First-principles data

## Mn at the Rh/TiN coincidence phase boundary with (111) planes facing each other and Ti-terminated TiN, one solute atom per 1.00 nm², matched at 16:13 surface cells, rotated by 13.9°, TiN strained by -0.4% and -0.4%
r²SCAN results
remark: not checked against measurements; an idealized interface, with no sites tried inside the TiN; the conductor would break within itself first
free-surface segregation energy from a substitutional site in bulk Rh (negative if bound) (solute on the Rh fracture surface): -0.29 eV

## Mo at the Σ3 symmetric tilt boundary with (112) boundary plane and [1-10] tilt axis in fcc Rh, one solute atom per 0.71 nm²
r²SCAN results
remark: not checked against measurements
free-surface segregation energy from a substitutional site in bulk Rh (negative if bound) (solute left where the cleavage finds it): 0.25 eV